Compound & Symmetry & Method & Volume [Å³/atom] \\
\hline
ThSiSe & Imm2 & HSE06 hybrid DFT & 23 \\